Simulation summary

Crystal & Case & Theory & Remark & Result \\
\hline
cassiterite (tin dioxide) & W incorporated on the Sn sublattice (WSn), charge +2, atom: Sn with 6 O at 2.03 to 2.18 Å, 3.2 Å from the defect & HSE06 ΔSCF on r2SCAN geometries & such values missed their lab check, which had only other elements & core-level Sn 3d binding-energy shift (relative to the perfect crystal) 1.02 eV \\
alpha-quartz silica & O vacancy neighboring Sn incorporated on the Si sublattice (VO–SnSi), charge +2, atom: Sn with 5 O at 1.88 to 2.44 Å, part of the defect & r2SCAN ΔSCF & such values missed their lab check, which had only other elements; an unsure alignment & core-level Sn 3d binding-energy shift (relative to Sn on Si's site at charge 0) 2.09 eV; initial-state part of the Sn 3d shift (relative to Sn on Si's site at charge 0) 2.29 eV \\